Ge2Sb2Te5 in No. 8, -3% (001) biaxial strain, out-of-plane dimension fixed | MACE-MPA-0 (machine-learned potential) | energy relative to the unstrained cell 15.05 meV/atom | mean in-plane stress, positive in tension -2.667 GPa
GaLiO2 in No. 123, uniaxially strained by -1.6% along [001] | LDA | energy relative to the unstrained cell 3.792 meV/atom | uniaxial stress, positive in tension -9.489 GPa
NiFe2NO in No. 107, -1.6% biaxial strain parallel to (100) | SevenNet-0 (machine-learned potential) | energy relative to the unstrained cell 9.831 meV/atom | mean in-plane stress, positive in tension -10.23 GPa
In3Ga4P7 in R3m, -3% biaxial strain in the (0001) plane | PET-OMat-S (machine-learned potential) | energy relative to the unstrained cell 20.22 meV/atom | mean in-plane stress, positive in tension -4.841 GPa
rutile GeO2 in P42/mnm, +1% biaxial strain in the (001) plane | PET-OMAD-S (machine-learned potential) | energy relative to the unstrained cell 2.035 meV/atom | mean in-plane stress, positive in tension 3.379 GPa
zinc-blende GeC in No. 216, +1% biaxial strain parallel to (001) | r2SCAN | energy relative to the unstrained cell 2.456 meV/atom | mean in-plane stress, positive in tension 3.707 GPa
Zn3HgS4 in No. 115, -1.2% biaxial strain parallel to (001) | CHGNet 0.3.0 (machine-learned potential) | energy relative to the unstrained cell 1.155 meV/atom | mean in-plane stress, positive in tension -0.697 GPa
C2Si3 in No. 8, uniaxially strained by -3.6% along [100] | Tersoff (force field) | energy relative to the unstrained cell 23.68 meV/atom | uniaxial stress, positive in tension -17.46 GPa
tetragonal BaTiO3 in P4mm, -2% biaxial strain in the (110) plane | BLYP (remark: doubtful: it relaxed to a cell whose proportions differ from the given one's by over 8%) | energy relative to the unstrained cell 7.914 meV/atom | mean in-plane stress, positive in tension -4.260 GPa
SiGe in Pmma, -1% biaxial strain in the (010) plane | AM05 | energy relative to the unstrained cell 2.476 meV/atom | mean in-plane stress, positive in tension -1.849 GPa
CuAu-type GaInAs2, -0.75% biaxial strain parallel to (001) | PET-MAD-S 1.6 (machine-learned potential) | energy relative to the unstrained cell 0.761 meV/atom | mean in-plane stress, positive in tension -0.642 GPa
Sn3Ge4Si3 in No. 8, +3% (11-20) biaxial strain, out-of-plane dimension fixed | GFN1-xTB (tight binding) | energy relative to the unstrained cell 19.82 meV/atom | mean in-plane stress, positive in tension 3.818 GPa
InAg in No. 187, +1.5% biaxial strain parallel to (0001) | PBE (remark: doubtful) | energy relative to the unstrained cell 2.180 meV/atom
PtPdNi2Ge4 in Pm, +1% biaxial strain in the (001) plane | PET-OMat-S (machine-learned potential) | energy relative to the unstrained cell 1.575 meV/atom | mean in-plane stress, positive in tension 1.609 GPa
tetragonal PbTiO3 in P4mm, +1.6% biaxial strain in the (001) plane | MACE-MPA-0+D3(BJ) (machine-learned potential) | energy relative to the unstrained cell 2.828 meV/atom | mean in-plane stress, positive in tension 2.471 GPa
Ge3C in No. 115, +1.2% biaxial strain parallel to (110) | MACE-MPA-0 (machine-learned potential) | energy relative to the unstrained cell 1.977 meV/atom | mean in-plane stress, positive in tension 1.538 GPa
ZrO2 in Pca21, +2.4% uniaxial strain along [100], other dimensions held | r2SCAN | energy relative to the unstrained cell 6.176 meV/atom | uniaxial stress, positive in tension 7.208 GPa
Ti3NbO8 in No. 71, -0.5% biaxial strain parallel to (001) | GFN1-xTB (tight binding) | energy relative to the unstrained cell 0.429 meV/atom | mean in-plane stress, positive in tension -1.681 GPa
half-Heusler YPdBi in F-43m, +1% uniaxial strain along [110] | r2SCAN | energy relative to the unstrained cell 0.818 meV/atom | uniaxial stress, positive in tension 1.080 GPa
ZnCdSn2O6 in R3, +1.2% uniaxial strain along [0001] | LDA | energy relative to the unstrained cell 0.641 meV/atom | uniaxial stress, positive in tension 1.741 GPa
BiKTe2 in No. 166, +1.6% biaxial strain parallel to (0001) | r2SCAN | energy relative to the unstrained cell 3.082 meV/atom | mean in-plane stress, positive in tension 0.812 GPa
Zn5MgSe6 in No. 156, +0.8% biaxial strain parallel to (10-10) | LDA | energy relative to the unstrained cell 0.911 meV/atom | mean in-plane stress, positive in tension 0.912 GPa
SnCdGe2O7 in No. 5, uniaxially strained by -2% along [100] | MACE-MPA-0 (machine-learned potential) | energy relative to the unstrained cell 2.041 meV/atom | uniaxial stress, positive in tension -2.438 GPa
AlGa5N6 in No. 8, -1.6% biaxial strain parallel to (001) | PET-OMAD-S (machine-learned potential) | energy relative to the unstrained cell 6.275 meV/atom | mean in-plane stress, positive in tension -5.678 GPa
GaIn3Te2Se2 in No. 22, uniaxially strained by +1% along [001] | PBEsol | energy relative to the unstrained cell 0.230 meV/atom | uniaxial stress, positive in tension 0.420 GPa
SiGe3N4O2 in No. 1, uniaxially strained by +0.8% along [010] | MACE-MPA-0+D3(BJ) (machine-learned potential) | energy relative to the unstrained cell 0.397 meV/atom | uniaxial stress, positive in tension 1.151 GPa
hexagonal WC in No. 187, -3% biaxial strain parallel to (0001) | PET-OMat-S (machine-learned potential) | energy relative to the unstrained cell 52.78 meV/atom | mean in-plane stress, positive in tension -28.06 GPa
CuI, two-dimensional (2D) nanosheet, in-plane uniaxial ε = -3%, ⊥ shortest lattice translation | PET-OMat-S (machine-learned potential) | energy relative to the unstrained cell 3.955 meV/atom | uniaxial stress, positive in tension -1.021 N/m
In2Sc2YN5 in No. 160, +2% biaxial strain parallel to (0001) | PET-MAD-S 1.6 (machine-learned potential) | energy relative to the unstrained cell 12.32 meV/atom | mean in-plane stress, positive in tension 7.690 GPa
ZrNa4CO6 in No. 5, -1.5% biaxial strain parallel to (010) | PBE | energy relative to the unstrained cell 1.070 meV/atom | mean in-plane stress, positive in tension -0.659 GPa
hexagonal close-packed Ti, +1.5% strain along the [1-100] axis, no transverse cell relaxation | PET-OMAD-S (machine-learned potential) | energy relative to the unstrained cell 2.125 meV/atom | uniaxial stress, positive in tension 2.430 GPa
Ni6PtFe in No. 123, +0.5% biaxial strain parallel to (110) | SevenNet-l3i5 (machine-learned potential) | energy relative to the unstrained cell 0.646 meV/atom | mean in-plane stress, positive in tension 1.806 GPa